Compound & Space group & Method & Remark & Enthalpy of formation [eV/atom] \\
\hline
GeBiGaTe4 & C2/m & DFT-HSE06 & doubtful: it includes the strain energy of another functional's geometry & -0.15 \\
Ta$_2$BaSe$_2$S$_4$ & Cm & DFT-PBEsol & - & -1.05 \\
In$_2$CdAlAg$_4$La$_2$ & P4mm & vdW-DF3-opt1 & - & -0.29 \\
Nb$_9$Te$_4$Se$_2$ & C2/m & PET-MAD-S 1.6 (machine-learned potential) & doubtful: it includes the strain energy of another functional's geometry & -0.52 \\